DFT results

formula  space group  system  functional  result
AlGaN2  P4/mmm  +0.5% uniaxial strain along [110]  GGA-PBE  computed smallest direct gap 2.219 eV
Sn7Ge  P-43m  -  GFN1-xTB (tight binding)  shear modulus (Hill average) 16.56 GPa; Young's modulus (Hill average) 45.54 GPa; elastic constant C11 77.35 GPa; elastic constant C12 52.24 GPa; elastic constant C44 19.94 GPa; Poisson's ratio (Hill average) 0.375
TiTaNbSi3  I4mm  -  GGA-PBE  density of states within about 0.2 eV of the Fermi level 0.643 states/eV per atom
CoCu  Pmmn  -  GGA-PBEsol  density 9.373 g/cm³; mean distance to the nearest neighbour 2.423 Å; lattice constant a 2.486 Å; lattice constant b 3.477 Å; lattice constant c 5.021 Å; mean distance from the Cu site to its 8 nearest neighbours 2.476 Å
ordered Hf1.5Ti0.5NbN3  P-3m1  -  PET-OMat-S (machine-learned potential)  elastic constant C44 176.2 GPa; Poisson's ratio (Hill average) 0.291; longitudinal speed of sound in a polycrystal 6.425 km/s; transverse speed of sound in a polycrystal 3.489 km/s; elastic Debye temperature 518.7 K
Mn3Fe3Sn2  P-6m2  -  SevenNet-l3i5 (machine-learned potential)  elastic constant C44 51.25 GPa
TiRuO4  Cmmm  -  LDA  density of states within about 0.2 eV of the Fermi level 0.625 states/eV per atom; spin polarisation near the Fermi level -34.08 %; largest spin moment on one atom 0.629 μB
NiCu7  Fm-3m  +2% (001) biaxial strain, out-of-plane dimension fixed  EAM (force field)  energy relative to the unstrained cell 8.551 meV/atom; mean in-plane stress, positive in tension 5.649 GPa